When orthorhombic PrFeO₃ is calculated with r2SCAN+U, the density is 6.72 g/cm³ and the energy above competing phases is -46 meV/atom. Measurements on it find a density of 6.789 g/cm³ (perovskite, from unit-cell volume).